DFT results

We ran r2SCAN+rVV10 on the Pb-terminated PbTiO₃(100)–Cu(111) interface (remark: this method failed a lab check: a work of adhesion's change between two substrates) and found that its ideal work of separation (W_sep) is 0.82 J m-2, its min(W_sep, 2γ_metal) is 0.82 J m-2 and its Young's contact angle is 124 deg.

When Pm-3m HoTl(100) on P-4m2 AlInP2(001) [zincblende (100)] is calculated with r2SCAN+rVV10 (remark: this method failed a lab check: work of separation), the separation work is 2.69 J m-2.

When cubic GeTe(110) deposited on cubic LaAlO₃(110) is calculated with r2SCAN+rVV10, the separation work is 0.59 J m-2, the minimum interfacial distance is 1.93 angstrom and the interfacial dipole shift is 0.83 eV.

When P-3m1 TiSe2(0001) on P4/mmm CoPt(101) is calculated with r2SCAN+rVV10, the separation work is 1.21 J m-2, the minimum interfacial distance is 2.47 angstrom and the work function of the film minus that of the substrate is 0.32 eV.

We ran r2SCAN+rVV10 on δ-NbN(100) deposited on MoP₂(010) and found that its separation work is 1.51 J m-2, its minimum interfacial distance is 2.58 angstrom and its work function of the film minus that of the substrate is -1.65 eV.

When KI(100) deposited on BaTe₃(001) is calculated with r2SCAN+rVV10, the separation work is 0.17 J m-2, the minimum interfacial distance is 3.51 angstrom and the interfacial dipole shift is -0.35 eV.

We ran r2SCAN+rVV10 on Rb₂PbCl₆(111) deposited on Mg₂Si(111) and found that its separation work is 1.61 J m-2, its minimum interfacial distance is 2.31 angstrom and its interfacial dipole shift is 2.15 eV.

We ran r2SCAN+rVV10 on Re(0001) on SrHfO3(001) (orthorhombic perovskite structure) (remark: this method failed a lab check: a work of adhesion's change between two substrates) and found that its ideal work of separation (W_sep) is 1.67 J m-2, its min(W_sep, 2γ_metal) is 1.67 J m-2 and its Young's contact angle is 119 deg.

When La₂O₂S(0001) deposited on TiP₂S₆(110) is calculated with r2SCAN+rVV10, the separation work is 0.44 J m-2, the minimum interfacial distance is 1.77 angstrom and the interfacial dipole shift is -1.01 eV.

We ran r2SCAN+rVV10 on Ag(111) on Ni2Si(101) (Co2Si structure) and found that its ideal work of separation (W_sep) is 2.48 J m-2, its min(W_sep, 2γ_metal) is 2.48 J m-2, its Young's contact angle is 0 deg and its separation between the metal and substrate slabs is 1.91 angstrom.

When P-3m1 Ta2C(0001) on R-3m PtTe(0001) is calculated with r2SCAN+rVV10, the separation work is 2.35 J m-2, the minimum interfacial distance is 2.68 angstrom and the work function of the film minus that of the substrate is 0.31 eV.

We ran r2SCAN+rVV10 on P4/mbm Nb3B2(110) on I-42m Ag2ZnSnS4(103) (remark: this method failed a lab check: work of separation) and found that its separation work is 3.40 J m-2.

When Pnma PtSi(100) on P63/mmc Ti2AlC(0001) is calculated with r2SCAN+rVV10, the separation work is 4.39 J m-2, the minimum interfacial distance is 2.39 angstrom and the work function of the film minus that of the substrate is 0.32 eV.

When AlGaN₂(100) [wurtzite (11-20)] deposited on Sr₃V₂O₈(011̄2) is calculated with r2SCAN+rVV10, the separation work is 1.42 J m-2, the minimum interfacial distance is 1.81 angstrom and the interfacial dipole shift is 0.88 eV.

We ran r2SCAN+rVV10 on Fm-3m Ca(110) on P63mc GaN(11-20) (remark: this method failed a lab check: work of separation) and found that its separation work is 2.04 J m-2.

We ran r2SCAN+rVV10 on Cmcm BaCu4S3(010) on P63/mmc InSe(0001) and found that its separation work is 0.35 J m-2, its minimum interfacial distance is 3.43 angstrom and its interfacial dipole shift is -1.17 eV.

We ran r2SCAN+rVV10 on PbO(100) deposited on AgInS₂(101) and found that its separation work is 0.32 J m-2, its minimum interfacial distance is 2.94 angstrom and its interfacial dipole shift is -0.65 eV.

When HfMo₂(110) deposited on monoclinic MoO₂(101̄) is calculated with r2SCAN+rVV10, the separation work is 3.57 J m-2, the minimum interfacial distance is 2.06 angstrom and the work function of the film minus that of the substrate is -0.70 eV.

When Ni(111) on N-ended TaN(10−12) (tungsten carbide structure) is calculated with r2SCAN+rVV10, the ideal work of separation (W_sep) is 2.75 J m-2, the min(W_sep, 2γ_metal) is 2.75 J m-2, the Young's contact angle is 84 deg and the separation between the metal and substrate slabs is 1.53 angstrom.

We ran r2SCAN+rVV10 on SnSe(010) (Cmcm) deposited on KLaS₂(101̄4) and found that its separation work is 0.53 J m-2, its minimum interfacial distance is 2.93 angstrom and its interfacial dipole shift is 0.99 eV.

When Ta₃Al₂C(100) deposited on Si₂CN₄(100) is calculated with r2SCAN+rVV10 (remark: this method failed a lab check: work of separation), the separation work is 2.11 J m-2.

We ran r2SCAN+rVV10 on NbAs₂(001) deposited on Sb₂S₃(100) (remark: this method failed a lab check: work of separation) and found that its separation work is 1.86 J m-2.

When the TiO2-terminated SrTiO₃(001)–TiN(001) interface is calculated with r2SCAN+rVV10 (remark: this method failed a lab check: a work of adhesion's change between two substrates), the ideal work of separation (W_sep) is 1.59 J m-2, the min(W_sep, 2γ_metal) is 1.59 J m-2 and the Young's contact angle is 96 deg.

We ran r2SCAN+rVV10 on P21/c LaTaO4(100) on Pca21 Bi2MoO6(100) and found that its separation work is 1.05 J m-2, its minimum interfacial distance is 2.07 angstrom and its interfacial dipole shift is -0.71 eV.